DFT results

| Crystal | Case | Theory | Remark | Result |
|---|---|---|---|---|
| Rh(111) + 1.3 S/nm² (adsorbed on the bare surface) | reaction H2S(g) → S(surface) + H2(g), lateral cell area of 0.75 nm² | rev-vdW-DF2//r2SCAN+rVV10 | r2SCAN+rVV10 missed its lab check; r2SCAN+rVV10's magnetism here may be an artefact | integral reaction energy at this coverage, averaged from zero coverage -2.39 eV |
| 4H-SiC(0001̄) with a full H monolayer on the surface C atoms, after 6.1 nm⁻² of the H have been replaced by Br | reaction H(surface) + HBr(g) → Br(surface) + H2(g), lateral cell area of 0.98 nm² | rev-vdW-DF2//r2SCAN+rVV10 | r2SCAN+rVV10 missed its lab check on metals; on the hexagonally stacked one of this polytype's two terraces | integral reaction energy at this coverage, averaged from zero coverage 0.70 eV; avg. reaction energy, initial coverage 3.1 nm⁻², final coverage as stated 0.99 eV |
| O/InP(110) with 12.2 O atoms nm⁻² adsorbed on the originally clean surface | reaction 1/2 O2(g) → O(surface), lateral cell area of 1.47 nm² | RPBE//r2SCAN+rVV10 | r2SCAN+rVV10 missed its lab check on metals; a rebuilt layer, which a real surface needn't reach | integral reaction energy at this coverage, averaged from zero coverage -2.60 eV; avg. reaction energy, initial coverage 8.2 nm⁻², final coverage as stated -2.52 eV |
| S adsorbed on clean Si(100)-p(2×2) with tilted dimers, 0.8 atoms/nm² | reaction S(g) → S(surface), lateral cell area of 1.18 nm² | r2SCAN+rVV10 | this method missed its lab check on metals | integral reaction energy at this coverage, averaged from zero coverage -4.97 eV |
| formerly bare GaN(101̄0) after exchanging 3.0 N per nm² for Br at 3 Br per N | reaction N(surface) + 3 HBr(g) → 3 Br(surface) + NH3(g), lateral cell area of 0.99 nm² | r2SCAN+rVV10 | not checked against measurements; a rebuilt layer, which a real surface needn't reach | integral reaction energy at this coverage, averaged from zero coverage -4.00 eV; avg. reaction energy, initial coverage 2.0 nm⁻², final coverage as stated -2.89 eV |
| initially bare rutile GeO2(110), after replacing 1.9 O per nm² by S | reaction O(surface) + H2S(g) → S(surface) + H2O(g), lateral cell area of 1.07 nm² | RPBE//r2SCAN+rVV10 | not checked against measurements; sensitive to the slab's thickness | integral reaction energy at this coverage, averaged from zero coverage 0.17 eV; avg. reaction energy, initial coverage 0.9 nm⁻², final coverage as stated 0.21 eV |